| formula | symmetry | method | volume [Å³/atom] |
|---|---|---|---|
| Ti3Ga7 | C2/m | DFT (PBEsol) | 15.2 |